Mo₅SiP₄ (No. 187) was studied in r2SCAN, where its formation enthalpy equals -0.63 eV/atom. Ag₂Mg₂CdTe₄ (No. 12) was studied in r²SCAN+rVV10, where its formation enthalpy equals -0.51 eV/atom.